RPBE//rev-vdW-DF2 run on N2H4* dissociation to 2 NH2* on the Rh(111) surface covered with 4.0 NH per nm², A = 1.01 nm² (remark: any barrier to entering the layer is left out) finished: TS energy vs. gas-phase reactant = 0.24 eV
rev-vdW-DF2 run on dissociation of adsorbed RuO4 into adsorbed RuO3 and O on NH-precovered Ru(0001) (7.9 NH per nm²), A = 1.02 nm² (remark: this method missed its lab check on clean surfaces' barriers; the layer rearranges into a higher form than its reference, and a lower one may exist) finished: TS energy vs. gas-phase reactant = -3.49 eV
RPBE//rev-vdW-DF2 run on dissociation of adsorbed MoCl5 into adsorbed MoCl4 and Cl on NH-precovered Mo(110) (5.3 NH per nm²), A = 1.12 nm² (remark: the layer rearranges into a higher form than its reference, and a lower one may exist; further bonds break past the saddle) finished: TS energy vs. gas-phase reactant = -3.55 eV